Calculated properties

Compound  Symmetry  System  Functional  Remark  Electron band mass [m0]
Li2PdH4  I4/mmm  -  PBE  -  0.35
NbTaY3La3O14  P1, triclinic  -  PBE  doubtful  1.64
GaNaSiGeO6  C2, monoclinic  -  revPBE+D3(BJ)  -  0.39
SnPbCs2I6  P4/mmm, tetragonal  -  revPBE+D3(BJ)  -  0.11
ZnScInO4  R3m, rhombohedral  -  PW91  -  0.27
Hf2ZrS6  C2/m  -  PBE+D3(BJ)  doubtful  0.58
NbTaNa2O6  R3m, rhombohedral  -  PBE  -  0.55
PtTiSSe3  C2/m, monoclinic  -  LAK  doubtful: the gap is so narrow that the bands may be inverted  0.37
KCsB6H6  F-43m, cubic  -  PBEsol  -  0.86
CdI2-type GeI2  -  -  rev-vdW-DF2  -  0.28
Cd4Te3S  P-43m, cubic  -  PBEsol+D3(BJ)  -  0.07
beta-TeO2  Pbca, orthorhombic  -  PBEsol+D3(BJ)  -  0.47
Cs2InBiBr4Cl2  I4/mmm  -  PBE  -  0.19
Zn2Mg3O5  C2/m, monoclinic  -  PBEsol  -  0.29
Zn2HgCd2Se3S2  Cm, monoclinic  -  PBE  -  0.06
Cr3InO4Cl4  Pmm2, orthorhombic  -  rVV10  doubtful  1.59
SnHf2SiO8  I-4m2, tetragonal  -  PBE  -  0.58
Al2PAs  Pmn21  -  LDA  doubtful  0.32
SnCa4Sr4Ge3  Pm, monoclinic  -  RPBE+D3  -  0.21
gamma-GaSe  R3m  sheet, 2 layers  PBE+D3  -  0.14
Sn2Cd2AsP3  C2, monoclinic  -  r2SCAN+D3(BJ)  -  0.05
Mg2SiGeO6  R3, rhombohedral  -  PBE+D3  -  0.43
Zn3MgTe4  P-43m, cubic  -  RPBE  -  0.11
BiSnSbTe4  R3m, rhombohedral  2D sheet, 2 layers  rev-vdW-DF2  -  0.10
WMoO6  Pm  -  rev-vdW-DF2  doubtful  0.73
Pb4TeS2Se  Pmmm  -  r²SCAN  doubtful  0.18
GaInS2  R3m, rhombohedral  -  LDA  -  0.15
CdZnSi2O6  Cm, monoclinic  -  mBJ  -  0.41
Si3Sn2C  P321, trigonal  -  PBEsol  -  0.48
WSSe  P-3m1, trigonal  2D sheet, 3 layers  LDA  -  0.55
tetragonal PbO  -  2D sheet, 3 layers  rev-vdW-DF2  -  0.40
SnPtS2Se2  P2/m  -  GLLB-SC  -  0.58